Computed values

We ran r²SCAN+rVV10 on NaPrTe2 (100) (I4_1/amd, no. 141) (remark: 4f levels left out) and found that its semilocal EA is 3.62 eV and its ionisation energy I at the semilocal level is 4.89 eV.